| Formula | Space group | Case | Theory | Density of states within about 0.4 eV of the Fermi level [states/eV per atom] |
|---|---|---|---|---|
| ZnPt<sub>9</sub>Sc<sub>2</sub> | #123 | neutral Pt-site vacancy (site 1 of 4), periodic cell with 24 atoms | HISS | 0.532 |